First-principles data

- Ca7Pb6La2Ge6Si3O34 (Pm): DFT-r2SCAN electronic permittivity by r2SCAN 3.61
- Zn4B6O12S (I-43m): DFT-r2SCAN electronic permittivity by r2SCAN 3.26